| Formula | Symmetry | System | Theory | Remark | Top optical phonon [cm⁻¹] |
|---|---|---|---|---|---|
| MgGeN2 | P3m1 | - | LAK | without LO-TO splitting | 834 |
| CdCl2-type CoCl2 | R-3m | +0.8% uniaxial strain along [11-20] | vdW-DF-C09 | without LO-TO splitting | 274 |
| BN | - | freestanding sheet, uniaxially strained by +2.4% along a shortest lattice vector | DFT (PBE) | without LO-TO splitting | 1314 |
| Al2AgCo | P4/mmm | - | DFT (PBEsol) | without LO-TO splitting | 354 |